DFT results

[r2SCAN meta-GGA] Fe4Pt in I4/mmm, (215) surface: surface formation energy = 2.37 J/m^2
[r2SCAN meta-GGA] Co4Ga5Mn in #123: volume = 12.1 Å3/atom
[r²SCAN+rVV10] Cd5S4Te in #119: magnetic moment per atom = 0.00 μB/atom
[r2SCAN meta-GGA] (130)-oriented Ni2PPd surface in #63, no spin: workfunction = 4.97 eV
[diffusion Monte Carlo on cohesion (with LDA's fixed nodes)] 1T-zirconium disulfide: atomisation energy per atom calculated with diffusion QMC = 5.75 eV/atom [experiment: cohesive energy = 5.98 eV per atom (heats of formation)]
[HSE06 hybrid DFT] Na8O18Si7 in #166: theoretical smallest direct band-gap energy E_g,dir = 6.65 eV
[r²SCAN+U] NaCe(SO4)2·H2O in P32: bulk modulus B = 53 GPa
[r2SCAN meta-GGA] HfO6RuSr2 in #14: E_f = -2.85 eV/atom
[r2SCAN meta-GGA] (102)-oriented Ag2BGaS4 surface in #82: surface formation energy = 0.42 J/m^2
[r2SCAN meta-GGA] Fe8Ga in #139 (remark: not an altermagnet): current spin polarization along the optimal direction = 0.00 %, largest altermagnetic splitting between spin-up and spin-down bands = 0.00 eV, average altermagnetic (AM) splitting of opposite-spin bands = 0.000 eV
[HSE06 hybrid DFT] Br6Cs2RbY in #225: theoretical band gap = 5.45 eV
[r2SCAN meta-GGA] potassium hydrogen disilicate in #12: magnetic moment per atom = 0.00 μB/atom
[r2SCAN meta-GGA] AlCeSi2 in #164: ρ_calc = 4.44 g/cm^3, formation energy ΔE_cp relative to the most competing phases = -6 meV/atom, cohesive energy E_c = 4.75 eV/atom, total density of states (TDOS) at E_F = 0.40 per eV per atom
[r²SCAN+rVV10] (211)-oriented cubic barium stannate surface in #221: surface formation energy = 1.65 J/m^2
[r²SCAN+U] Bi2FeGaO6 in Pc: theoretical smallest direct band-gap energy E_g,dir = 2.74 eV
[HSE06 hybrid DFT] B1 zinc oxide: theoretical band gap = 2.74 eV [experiment: ZnO (wurtzite, P63mc): band gap = 3.2 eV]